Computed values

[r2SCAN on r2SCAN+rVV10 geometries] clean surface of InGaZnO₄ in the amorphous phase, Si atom (in Cl3Si; bonded to 3 Cl, and to O of the surface) of reacted SiCl4 (split into Cl3Si (on O and Zn) and Cl (on Ga)), surface concentration Γ = 0.86 nm⁻² (remark: one small patch, and a learned potential made the glass; other products may be lower): Bader charge on Si in the ground state = 2.98 e, final-state Bader charge of Si, including the core-hole charge = 2.62 e, adsorbate's uptake of Bader electrons in response to core ionisation (overstates the charge transfer) = 0.31